Simulation summary

HBr-treated Al2O3(1-102) (alpha phase, bare before treatment, 4.1 molecules adsorbed per nm²) (1.22 nm² surface cell) was studied in r2SCAN+rVV10, where its vacuum-level shift ΔE_vac from the unmodified surface, with the slab-interior potential as reference equals 1.88 eV.

GaN(0001), with OH on three in four of the top Ga atoms and H2O on the rest, after adsorbing 3.8 HF per nm² (1.05 nm² cell) was studied in RPBE//r2SCAN+rVV10 (remark: a rebuilt layer, which a real surface needn't reach; the polar slab has an unscreened field; the starting surface has a lower form), where its vacuum-level shift ΔE_vac from the unmodified surface, with the slab-interior potential as reference equals 0.73 eV.

Ge(100)-(2×1), with one H on each dimer atom, after adsorbing 4.7 HCl per nm² (1.28 nm² cell) was studied in r2SCAN+rVV10 (remark: a rebuilt layer, which a real surface needn't reach; this method missed its lab check on level shifts), where its vacuum-level shift ΔE_vac from the unmodified surface, with the slab-interior potential as reference equals 1.02 eV.

4H-SiC(000-1) (top C atoms each bonded to one H) after replacing 3.1 H/nm² with Cl (0.98 nm² surface cell) was studied in HSE06//r2SCAN+rVV10 (remark: on the hexagonally stacked one of this polytype's two terraces; r2SCAN+rVV10 missed its lab check on level shifts), where its vacuum-level shift ΔE_vac from the unmodified surface, with the slab-interior potential as reference equals 1.29 eV.